Computed values

Q: What does r2SCAN give for Cr2Hf2C3 (space group No. 160)?
A: The average DOS within approximately ±0.4 eV of the Fermi level is 0.207 states/eV per atom, the DOS spin polarization near EF is 19.09 % and the largest local magnetic moment (spin contribution) is 2.384 Bohr magnetons.

Task: estimate the r2SCAN result for a substitutional niobium impurity at the lead site in Ni2PbPtO6 (space group No. 146) (on 1 of 4 sublattice sites).
Answer: average DOS within approximately ±0.4 eV of the Fermi level 0.210 states/eV per atom, net spin magnetization integrated over the cell 0.002 Bohr magnetons and largest local magnetic moment (spin contribution) 1.615 Bohr magnetons

Task: estimate the LDA result for a substitutional cobalt impurity at the nickel site (6-fold site) in PuNi5 (space group No. 191) (on 1 of 30 sublattice sites) (remark: doubtful).
Answer: average DOS within approximately ±0.4 eV of the Fermi level 1.915 states/eV per atom, DOS spin polarization near EF 67.92 %, net spin magnetization integrated over the cell 17.73 Bohr magnetons and largest local magnetic moment (spin contribution) 4.311 Bohr magnetons

Task: estimate the HLE17 result for Ti2Al2Hf2C5 (space group R-3m) (remark: doubtful: the average over energy may be far from the value at the Fermi level itself, and can even change the other way).
Answer: average DOS within approximately ±0.4 eV of the Fermi level 0.284 states/eV per atom

Q: What does LDA give for TaNbRu (space group Fmm2) (remark: doubtful: the average over energy may be far from the value at the Fermi level itself, and can even change the other way)?
A: The average DOS within approximately ±0.4 eV of the Fermi level is 0.833 states/eV per atom.

Q: What does BEEF-vdW give for TiVMn2S8 (space group No. 2)?
A: The average DOS within approximately ±0.4 eV of the Fermi level is 0.443 states/eV per atom, the DOS spin polarization near EF is 28.01 % and the largest local magnetic moment (spin contribution) is 2.940 Bohr magnetons.

Q: What does HSEsol give for a neutral vacancy on the zinc sublattice (next to 7 Ga and 3 Zn) in LaZn5Ga7 (space group No. 5) (26-atom simulation cell)?
A: The average DOS within approximately ±0.4 eV of the Fermi level is 0.293 states/eV per atom.

Task: estimate the HSE06 result for a neutral vacancy on the nickel sublattice (site 2 of 3) in Y2Ni4AuAs3 (space group No. 115) (30-atom simulation cell).
Answer: average DOS within approximately ±0.4 eV of the Fermi level 0.396 states/eV per atom

Q: What does PBEsol give for CdCu5As2S6Se2 (space group No. 6) (distant pair)?
A: The average DOS within approximately ±0.4 eV of the Fermi level is 0.323 states/eV per atom and the binding energy Eb of the defect pair (negative for attraction) is -0.112 eV.

Task: estimate the HSE06 result for ZnPt17Si9 (space group Cm).
Answer: average DOS within approximately ±0.4 eV of the Fermi level 0.097 states/eV per atom

Q: What does r2SCAN+SOC give for a neutral vacancy on the zinc sublattice in MgLaZnIn2 (space group No. 119) (25-atom simulation cell)?
A: The average DOS within approximately ±0.4 eV of the Fermi level is 0.416 states/eV per atom.

Q: What does r2SCAN give for neutral antisite silicon on the nickel sublattice (next to 5 Si and 3 V) in VNi2Si3 (space group No. 160) (24-atom simulation cell)?
A: The average DOS within approximately ±0.4 eV of the Fermi level is 0.516 states/eV per atom.

Task: estimate the PBEsol result for Hf2VN2 (space group No. 12).
Answer: average DOS within approximately ±0.4 eV of the Fermi level 0.427 states/eV per atom, modulus of rigidity (Hill average) 144.0 GPa, modulus of elasticity (Hill average) 357.7 GPa, maximum phonon frequency at Γ (simulation cell) 663.8 cm⁻¹, νH 0.242 and isotropic aggregate VP 5.989 km/s

Task: estimate the r2SCAN result for a substitutional manganese impurity at the germanium site in Heusler FeCo2Ge (space group No. 225) (on 1 of 8 sublattice sites).
Answer: average DOS within approximately ±0.4 eV of the Fermi level 0.209 states/eV per atom, DOS spin polarization near EF 58.32 %, net spin magnetization integrated over the cell 51 Bohr magnetons and largest local magnetic moment (spin contribution) 3.618 Bohr magnetons

Task: estimate the LDA result for CaCu6Sb4 (space group No. 143).
Answer: average DOS within approximately ±0.4 eV of the Fermi level 0.373 states/eV per atom

Task: estimate the PBEsol result for a neutral carbon self-interstitial in LaAl2C2 (space group No. 164) (30-atom simulation cell).
Answer: average DOS within approximately ±0.4 eV of the Fermi level 0.205 states/eV per atom